## AsP3Te6 (space group Pm)
HSE06+D3(BJ) results
remark: doubtful: the cell and its end members may not have kept one structure
energy of mixing from As2Te3 and P2Te3 in the R-3m structure: -2.315 meV/atom

## AsPTe3 (space group P2/m)
rSCAN results
remark: doubtful: it includes the strain energy of another functional's geometry
energy of mixing from As2Te3 and P2Te3 in the R-3m structure: 6.484 meV/atom